First-principles data

crystal, space group, case, method, remark, result
bare W(110) surface, -, "reaction MoO2Cl2 → MoOCl2* + O* at a full inhibitor layer of pyridine (bound by pyridine → C5H4N* + ½ H2; 4.7 per nm²), less one molecule per cell,, 1.48 nm² cell", optB88-vdW//r2SCAN+rVV10, "not checked against measurements; its electronic state is in doubt; the inhibitors move aside, over an unknown barrier; the top may be a constrained point on the way into the layer", "saddle-point energy relative to the isolated reactants -1.29 eV; change in transition-state energy on inhibition, inhibited minus uninhibited, most favourable site on each surface 3.00 eV"
single V atom on freestanding monolayer 1H-MoS2 with one Mo and three adjacent S atoms removed from the upper face, -, at the transition state for passing through, r2SCAN+rVV10, the top is a crossing of two electronic states, atom height above the monolayer mid-plane 0.05 Å; q_Bader(V) 1.18 e; V magnetic moment (Hirshfeld) 1.04 μB; net magnetic moment (spin) 1 μB; shortest vanadium–sulfur distance 2.25 Å; shortest vanadium–molybdenum distance 2.69 Å
gaseous VOF2, -, name: difluorooxovanadium, PBE0-D3(BJ)//ωB97X-D3(BJ), not checked against measurements, vertical ionization potential 10.84 eV; adiabatic ionization energy 10.40 eV; vertical first electron affinity 1.80 eV; adiabatic electron affinity 2.22 eV; anion VDE 2.73 eV
tetragonal Pd2CaAs2, I4/mmm, r2SCAN structure, LAK, -, "ρλ along the a axis at constant λ 17.3 ×10⁻¹⁶ Ω m²; product of bulk resistivity and electron mean free path for current along c, with constant mean free path 10.8 ×10⁻¹⁶ Ω m²; ρ×λ figure of merit (constant mean free path, from the isotropic average of the conductivity tensor) 14.4 ×10⁻¹⁶ Ω m²"
silicon (100) surface in the 2×1 reconstruction with one chlorine atom at each end of every dimer, -, "etch step (*Si)2(*SiCl)SiCl → the surface without it + SiCl2(g) (SiCl2 leaving, with its neighbour's Cl; biaxially strained by -2%), 1.14 nm² cell", r2SCAN+rVV10, "for the first to leave a perfect terrace; its k-points omit Γ, so the gap may be too wide", "top of the slab's occupied states relative to vacuum at the end of the step, with any evolved gas removed -6.00 eV; E_LUMO of the reacted slab (E_vac = 0, any gas product removed) -5.09 eV"
wurtzite AlN, -, W-on-Al substitution (W(Al)), r2SCAN, this charge state isn't settled, "W–N nearest-neighbour bond length for charge 0 1.98 Å; off-center distance of the W dopant, charge state 0 0.38 Å"
hcp Mg, P63/mmc, -, HSE06, not checked against measurements, "total Fermi surface area, summed over both spins 29.9 Å⁻²; v_F (Fermi-surface average) 12.7 ×10⁵ m/s; DOS at E_F 0.356 states/(eV atom)"
β-Si3N4, P63/m, "C-on-Si substitution neighboring a Mg-on-Si substitution (C(Si)–Mg(Si)), charge -1, C1 symmetry", HSE06 at r2SCAN's lattice, further local modes may be missing, defect bond length d_C-N (shortest) 1.315 Å
CHCHCHCHC* dissociation to CCHCHCHC* + H* over the hexagonal MoSi2(10-11) surface with Si termination, -, -, RPBE//rev-vdW-DF2, -, activation energy from the adsorbed reactant 1.86 eV
orthorhombic TiSi, Pnma, "freestanding 0.76-nm-diameter nanowire oriented along the [100] direction, 20 atoms per repeat, as Ti10Si10", PBEsol on rescaled r2SCAN geometries, this method missed its lab check on elements' work functions; counted from a Fermi level inside its gap, electron work function 3.96 eV
Cl-precovered Mo(110) (5.3 Cl per nm²) with adsorbed CHOH, -, 1.12 nm² cell, RPBE//rev-vdW-DF2, the same calculation in rev-vdW-DF2 missed its lab check on clean surfaces; an adsorbed state may be short-lived, change in adsorption energy relative to the clean surface (positive = weaker binding) 0.43 eV
"F-covered α-cristobalite SiO2(101), 4.9 F per nm²", -, "top Si atom (originally bonded to 3 O and 1 F) carrying 1 Cl (the surface has 1 F fewer), 1.63 nm² cell", r2SCAN+rVV10, -, Bader atomic charge of Si 3.30 e; outward relaxation of the Si atom 0.02 Å; length of the shortest bond between Si and a surface atom 1.61 Å; number of surface atoms still bonded to the Si atom 3
"H-covered Ge(001)-2×1, with one B atom as the first atom's partner in its dimer", -, "reaction H* + H* → H2(g) (recombinative desorption) at neighbouring atoms of two dimers in one row (Ge-H and Ge-H), no H on B, 2.56 nm² cell", HSE06-D3(BJ)//r2SCAN+rVV10, not checked against measurements, reaction energy ΔE_r to the isolated products 1.59 eV; reaction energy with products still adsorbed 1.49 eV; energy cost of desorbing the gaseous product from the surface 0.09 eV
pair of neutral Li and Cl atoms in vacuum, -, "lowest electronic state found, positive if the Cl end is positive", scalar-relativistic r2SCAN, -, dipole moment at a separation of 1.2 Å -4.22 D; dipole moment at a separation of 1.3 Å -4.43 D; dipole moment at a separation of 1.4 Å -4.70 D; dipole moment at a separation of 1.5 Å -5.02 D
a free-standing (100) film of 6 cation layers cut from polar orthorhombic (Pca21) Hf0.5Zr0.5O2, -, "polar axis c, Hf and Zr in alternate planes, 1×2 cell, bare, doped with 2 Y for Hf and 1 O vacancy per 51 Å² cell, dopants in the second cation layer at the face with the lower vacuum level before doping", r2SCAN on r2SCAN+rVV10 geometries, the same calculation in r2SCAN+rVV10 missed its lab check; the doped film is only metastable; the doped film is only metastable with the dopants in the middle, segregation energy relative to the middle of the film (negative = favorable) -0.041 eV per Y
a free-standing (001) film of 6 cation layers cut from brookite (Pbca) TiO2, -, "indexed on a 9.2 × 5.4 × 5.1 Å cell, in-plane lattice relaxed, with areas as cut, bare", LDA on r2SCAN+rVV10 geometries, not checked against measurements; these methods wrongly put other TiO2 phases below rutile, excess energy over the rutile-type (P42/mnm) bulk crystal 316.6 meV per cation; bulk energy difference ΔE (parent crystal minus P42/mnm rutile) -31.7 meV per cation